Calculated properties

A C atom (bonded to 2 H and 2 C; one of 2 alike) of intact adsorbed Ru(EtCp)2 on Ru(0001), with a quarter layer of O in hcp hollows (2×2) (coverage 0.99 per nm²) was studied in PBEsol ΔSCF on r2SCAN+rVV10 geometries (remark: its lab check passed, but had no case like this), where its E_B(C 1s) (E_F = 0, calibrated to one experimental line) equals 284.86 eV.
A C atom (in C2H5; bonded to 3 H and C) of reacted GaEt3 (split into C4H10ClGa (with Cl from the slab, with no bond to the surface) and C2H5 (on Si)) on dimerized Si(100) (2×1) with a monolayer of Cl, one on each dimer atom (areal coverage of 0.85 per square nanometer) was studied in PBEsol ΔSCF on r2SCAN+rVV10 geometries (remark: its lab check passed, but had no case like this; other products may be lower), where its C 1s core ionization energy (relative to the vacuum level of the surface with no adsorbate, calibrated using one experimental peak) equals 289.56 eV.
Within PBEsol ΔSCF on r2SCAN+rVV10 geometries, a C atom (bonded to 3 H and N; 1.9 Å above the adsorbate-free surface's top heavy atom) of intact adsorbed SiMe3(NMe2) on bare (0001)-oriented β-Si3N4 surface (areal coverage of 0.67 per square nanometer) (remark: its lab check passed, but had no case like this; the surface is metastable, as it has a lower form; at best metastable, as a reacted form is lower) is found to have a C 1s core ionization energy (relative to the vacuum level of the surface with no adsorbate, calibrated using one experimental peak) of 290.93 eV.
Within HSE06 ΔSCF on r2SCAN+rVV10 geometries, a C atom (in C2F3O2; bonded to 3 F and C) of the adsorbed product of the step OH* + CF3COOH → O2CCF3* + H2O on hydroxylated α-Al2O3(0001) surface with 15.3 bridging OH groups per nm² (areal coverage of 0.73 per square nanometer) (remark: its lab check passed, but had no case like this; the product may have lower forms) is found to have a C 1s core ionization energy (relative to the vacuum level of the surface with no adsorbate, calibrated using one experimental peak) of 297.09 eV.